Simulation summary

cubic intermetallic ScAgCuSn in F-43m by DFT (PBEsol) → elastic constant C44 53.56 GPa, Poisson's ratio (Hill average) 0.383
tetragonal ZrTiGe (zirconium titanium germanide) in P4/nmm by r2SCAN+SOC → volume 18 Å³ per atom
HfNiAl5 in P4/mmm by DFT-LDA → density of states within about 0.2 eV of the Fermi level 0.347 states/eV per atom
rhombohedral In<sub>4</sub>Ga<sub>3</sub>P<sub>7</sub> (indium gallium phosphide) in R3m by DFT (PBEsol) → formation energy -0.3 eV per atom
InGa3N2As2 in P3m1 by DFT-LDA → formation energy -0.1 eV per atom
tetragonal BaTa<sub>2</sub>O<sub>6</sub> (barium tantalum oxide) in P4/mmm, constrained to the SrTa<sub>2</sub>O<sub>6</sub> lattice by DFT (PBEsol) → lowest optical phonon at the zone centre (negative if imaginary) 72.33 cm⁻¹
rhombohedral In<sub>7</sub>P<sub>2</sub>Sb<sub>5</sub> in R3m by r2SCAN meta-GGA → volume 32 Å³ per atom
rhombohedral CdSeTeZn in R3m by DFT (PBEsol) → volume 28 Å³ per atom
trigonal LaMn<sub>2</sub>Sb<sub>2</sub> (lanthanum manganese antimonide) in P-3m1 by r2SCAN+SOC → net magnetic moment 0.0 μB per atom
Y2VPO8 in I-4m2 by WC (remark: doubtful: it includes the strain energy of another functional's geometry) → formation energy -3.1 eV per atom
tetragonal intermetallic In<sub>2</sub>Pd<sub>3</sub>Zn in P4/mmm, constrained to the Mg<sub>2</sub>Pd<sub>3</sub>Zn lattice by r2SCAN+rVV10 → density of states within about 0.2 eV of the Fermi level 0.358 states/eV per atom
CuAl2-type FeGe<sub>2</sub>, 3 GPa by DFT (PBEsol) (remark: without LO-TO splitting) → highest zone-center phonon frequency 322 cm⁻¹
Ga₂AlInAs₄ in Cm, monoclinic by optB88-vdW → volume 25 Å³ per atom
monoclinic NiPtTe<sub>10</sub> (nickel platinum telluride) in C2/m by PET-OMat-S (machine-learned potential) → transverse speed of sound in a polycrystal 1.521 km/s, elastic Debye temperature 162.1 K
tetragonal IrO<sub>2</sub> (iridium oxide) in P4<sub>2</sub>/mnm, -1% uniaxial deformation along [110] by HSE06 hybrid DFT → density of states within about 0.2 eV of the Fermi level 0.381 states/eV per atom
double perovskite Ba<sub>2</sub>O<sub>6</sub>SbY by DFT (PBEsol) (remark: without LO-TO splitting) → highest zone-center phonon frequency 750 cm⁻¹